Computed values

## cubic ordered AlSb0.125As0.875 (F-43m, cubic), substitutional cadmium on the aluminum site, ordered alloy, 16e, first shell of 3 As and 1 Sb at 2.49 Å on average, atoms exchanged with elemental reservoirs
HSE results
remark: not checked against measurements
formation energy with Fermi level in mid gap: 1.41 eV
most stable charge with Fermi level in mid gap: -1 e
formation energy with Fermi level at valence band top (charge 0): 1.50 eV
formation energy with Fermi level at valence band top (charge -1): 2.24 eV

## tetragonal TiBaO3, substitutional gold on the barium site, μi = μi(pure element) for every species
rev-vdW-DF2 with HSE06 band edges results
remark: the perfect host is probably unstable at 0 K; not checked against measurements
formation energy with Fermi level in mid gap: 8.29 eV
most stable charge with Fermi level in mid gap: -1 e